V_O + S near the interface of a-La2O3 on a-SiO2, 0.5 Å deep in a-La2O3, measured from interface 1 by r2SCAN (remark: one site in one model; a metastable level in HSE06; includes a wider rearrangement of the stack; the same calculation in HSE06 missed its lab check) => E(+2/+1) − EV, with EV of amorphous La2O3 1.49 eV